DFT results

r2SCAN gives tetragonal In₄Co intermetallic (I4/mmm, No. 139) a computed VBM–CBM gap of 0.00 eV.

r2SCAN+SOC predicts that rhombohedral CGe₂Si₅ (R3m, No. 160) has a computed VBM–CBM gap of 0.00 eV.